DFT results

With r2SCAN+rVV10, we obtain for Ge₃Se₂Br₂ [C2/c, monoclinic] a mean atomic volume of 25.9 Å³ per atom.